Within PBEsol, rhombohedral InBNP in R3m, #160 (external pressure of 15 GPa) (remark: without LO-TO splitting) is found to have a highest zone-center phonon frequency of 1033 cm-1.

Within HSE06, beta-silicon carbide is found to have a computed band gap of 2.3 eV. In the lab, it shows a band gap of 2.2 eV (3C, bulk).

Within r²SCAN, cubic Ag<sub>3</sub>Co<sub>4</sub>Si<sub>4</sub> in I-43m, #217 is found to have a density of states within about 0.4 eV of the Fermi level of 0.496 states/eV per atom.

Within PBEsol, orthorhombic BaYAgSTe<sub>2</sub> in Cmcm, #63 is found to have a volume of 28 Å³/atom.